Computed values

We ran r2SCAN on ZrV3B4 (space group Pmm2) and found that its EPC constant λ is 0.260 and its electronic mean free path at T = 300 K is 8.277 nm.
We ran r2SCAN on orthorhombic NbMoRhAl5 intermetallic (space group Pmm2) and found that its EPC constant λ is 0.862 and its electronic mean free path at T = 300 K is 2.426 nm.
We ran r2SCAN on orthorhombic PdAuCuIn intermetallic (space group Pmmm) and found that its EPC constant λ is 0.391 and its electronic mean free path at T = 300 K is 12.25 nm.
When monoclinic Ta2Al3 intermetallic (space group C2/m) is calculated with r2SCAN, the EPC constant λ is 0.417 and the electronic mean free path at T = 300 K is 7.391 nm.
We ran PBEsol on orthorhombic NiCu3 intermetallic (space group Cmmm) and found that its EPC constant λ is 0.092 and its electronic mean free path at T = 300 K is 30.50 nm.
When orthorhombic ZrNbMo intermetallic (space group Imma) is calculated with r2SCAN, the EPC constant λ is 0.421 and the electronic mean free path at T = 300 K is 4.995 nm.
We ran r2SCAN on cubic ScAuZnAl intermetallic (space group F-43m) (remark: doubtful: two programs disagree under PBEsol) and found that its EPC constant λ is 0.607.
When WIr3 (space group Pm-3m) is calculated with PBEsol, the EPC constant λ is 0.501 and the electronic mean free path at T = 300 K is 5.339 nm.